DFT results

[r2SCAN+rVV10] K₃P₂Pd₂Rb (Pm): magnetic moment = 0.13 Bohr magnetons per atom
[r2SCAN+rVV10] C₁₂H₂₈Cs₂MgN₁₂O₂₂ (P-1): magnitude of the Mg quadrupole coupling constant = 1.14 MHz, highest Mg NQR frequency = 0.315 MHz
[DFT-r2SCAN] F₉K₃Mg₂Pd (P-3m1): distance between the nearest magnesium and fluorine atoms = 1.98 Å, distance between the nearest palladium and fluorine atoms = 2.16 Å, distance between the nearest potassium and fluorine atoms = 2.86 Å
[r2SCAN+U] Cl₈KLiPu₂ (P2/m): potassium 3p occupation number per atom = 6.0, potassium 3p band centre (filled states only, valence band top at zero) = -12.19 eV, plutonium 6d occupation number per atom = 1.7, plutonium 5f occupation number per atom = 5.2, plutonium 5f band centre (filled states only, valence band top at zero) = -0.49 eV, chlorine 3p occupation number per atom = 5.5
[DFT-r2SCAN] FeNi₂Rh (I4/mmm): main component Vzz of the EFG tensor at Rh = -2.68 ×10²¹ V/m², quadrupole asymmetry parameter for rhodium = 0.00
[DFT-r2SCAN] Ga₃Pt₁₂Sn (P4/mmm): platinum 5d occupation number per atom = 8.9, platinum 5d band centre (filled states only, Fermi level at zero) = -3.41 eV, gallium 4s occupation number per atom = 1.3, gallium 4s band centre (filled states only, Fermi level at zero) = -6.63 eV, gallium 4p occupation number per atom = 2.1, gallium 4p band centre (filled states only, Fermi level at zero) = -4.92 eV
[DFT-HSE06] AcBiO₈V₂ (I-4m2): calculated direct band gap = 4.80 eV, calculated band gap with SOC = 4.10 eV, calculated minimum direct band gap with spin-orbit coupling = 4.28 eV
[r2SCAN+U] O₄PuTl₂ (C2/m): convex hull distance ΔE_hull = 141 meV atom⁻¹, D_calc = 8.99 g cm⁻³
[r2SCAN+rVV10] Pb₃SnTe₄ (P4/mmm): tellurium 5s occupation number per atom = 1.8, tellurium 5s band centre (filled states only, valence band top at zero) = -11.24 eV, tellurium 5p occupation number per atom = 4.4, tellurium 5p band centre (filled states only, valence band top at zero) = -2.60 eV
[r2SCAN+SOC] SiOF2 (Pbcm): energy separation of the spin-split valence bands = 0.00 meV, k-linear spin-splitting coefficient of the valence band = 0.00 eV Å, spin splitting of the conduction band = 0.00 meV, CB spin-splitting coefficient α = 0.00 eV Å
[r2SCAN+U] Mn3Sb(PO4)6 (R3): main component Vzz of the EFG tensor at Sb = -0.90 ×10²¹ V/m², quadrupole asymmetry parameter for antimony = 0.00, magnitude of the Sb quadrupole coupling constant = 11.9 MHz, highest Sb NQR frequency = 3.56 MHz
[r2SCAN+rVV10] Br₉Cs₃Tb₂ (R-3c): mean atoms-in-molecules (AIM) basin volume for Cs = 39.2 Å^3, mean atoms-in-molecules (AIM) basin volume for Tb = 16.5 Å^3, mean atoms-in-molecules (AIM) basin volume for Br = 39.5 Å^3
[r2SCAN+rVV10] HgMgSe₂ (Cm): elastic tensor component C11 = 71.9 GPa, elastic tensor component C12 = 32.8 GPa, elastic tensor component C13 = 48.4 GPa, elastic tensor component C22 = 80.7 GPa, elastic tensor component C23 = 27.4 GPa, elastic tensor component C33 = 113 GPa
[DFT-HSE06] Ce₂HfN₅V (Cmc2₁): calculated single-spin-channel band gap = 1.29 eV
[DFT-r2SCAN] Ca6Si2NF (Fm-3m): E_f = -1.24 eV/atom
[r2SCAN+U] Al₂FeO₁₂P₃ (P1): elastic tensor component C44 = 40.9 GPa, elastic tensor component C55 = 14.7 GPa, elastic tensor component C66 = 41.4 GPa, elastic tensor component C14 = 0.5 GPa, elastic tensor component C15 = 0.3 GPa, elastic tensor component C16 = -1.5 GPa
[r2SCAN+U] F₄FeZn (Cmmm): rigidity modulus = 35.3 GPa, Young's modulus (Y) = 96.2 GPa, Poisson coefficient = 0.36, D_calc = 4.60 g cm⁻³, B = 115 GPa, universal anisotropy factor AU = 2.1
[DFT-r2SCAN] CrRu₃Ta₄ (P4/mmm): ε1 at 633 nm = 8.1, ε″(633 nm) = 26
[DFT-r2SCAN] Pt₃Si (Pnma): DOS at EF = 0.23 per eV per atom
[DFT-r2SCAN] Cu₂RhY₄Zn (R-3m): E_f = -0.44 eV/atom
[r2SCAN+rVV10] As₃La₈PtTe₄ (R-3m): DOS at EF = 0.39 per eV per atom
[DFT-r2SCAN] AlHf₃N₂ (P6₃/mmc): width of the hyperbolic region = 0.00 eV, average interband dielectric loss factor ε″ over the 800–2500 nm band = 30
[DFT-r2SCAN] FePt₄ (C2): avg. Bader charge (Fe) = 0.99 e, avg. Bader charge (Pt) = -0.25 e
[DFT-r2SCAN] Ge₂InNi₉ (P4/mmm): net magnetization = 0.12 T, spin polarization at EF = -72 %